Within r2SCAN, a neutral Ag vacancy (site 5 of 5) in Ag14InSn (P4/mmm) (32-atom cell, from the pure elements) is found to have an E_form of 0.6 eV.